Ti2W3 (Fmmm), -2.25% biaxial strain in the (010) plane | r2SCAN | longest W–X distance (X = first-shell neighbor): 2.778 Å | strain along the (010) plane normal: 2.212 %
Mo2W (Fmmm), +2% [001] uniaxial strain | PBEsol | longest W–X distance (X = first-shell neighbor): 2.757 Å | average transverse strain: -0.592 %
MoW3S4Se4 (Pmm2), +2% biaxial strain parallel to (010) | PBE+D3(BJ) | longest W–X distance (X = first-shell neighbor): 2.534 Å | strain along the (010) plane normal: -0.690 %
Mo2WHfN4 (C2/m), +1% biaxial strain parallel to (001) | r2SCAN | longest W–X distance (X = first-shell neighbor): 2.228 Å | strain along the (001) plane normal: -0.614 %
WMo3Se8 (Pmm2), +1.5% biaxial strain in the (010) plane | r²SCAN+rVV10 | longest W–X distance (X = first-shell neighbor): 2.544 Å
MoWSi4 (C2/m), +1% [100] uniaxial strain | PBEsol | longest W–X distance (X = first-shell neighbor): 2.642 Å | average transverse strain: -0.168 %
MoW3Si8 (Cmmm), -0.5% biaxial strain parallel to (100) | r2SCAN | longest W–X distance (X = first-shell neighbor): 2.612 Å | strain along the (100) plane normal: 0.168 %
MoW3S5Se3 (Pm), under an applied pressure of 8 GPa | rev-vdW-DF2 | longest W–X distance (X = first-shell neighbor): 2.515 Å | relative volume change: -10.46 %
Mo3WTe8 (Imm2), -1.2% [010] uniaxial strain | rev-vdW-DF2 | longest W–X distance (X = first-shell neighbor): 2.735 Å | average transverse strain: 0.102 %
MoW2Si6 (C222), +0.5% biaxial strain parallel to (001) | PBEsol | longest W–X distance (X = first-shell neighbor): 2.674 Å | strain along the (001) plane normal: -0.317 %
WCd2ZnN4 (Pc), +1.5% biaxial strain parallel to (001) | r2SCAN | longest W–X distance (X = first-shell neighbor): 1.893 Å | strain along the (001) plane normal: -1.547 %
ReMo2WS8 (Pmm2) | PBE+D3(BJ) | longest W–X distance (X = first-shell neighbor): 2.403 Å
WSn3O8 (Pmmm), -0.5% biaxial strain in the (100) plane | PBEsol | longest W–X distance (X = first-shell neighbor): 2.061 Å | strain along the (100) plane normal: 0.426 %
WO2Cl2 (Pmc2_1) | rev-vdW-DF2 | longest W–X distance (X = first-shell neighbor): 1.799 Å
Mo2WN3 (C2/m), +3% biaxial strain parallel to (001) | PBEsol | longest W–X distance (X = first-shell neighbor): 2.182 Å | strain along the (001) plane normal: -1.772 %
Mo2WTaSe8 (Pmm2) | r²SCAN+D3(BJ) | longest W–X distance (X = first-shell neighbor): 2.543 Å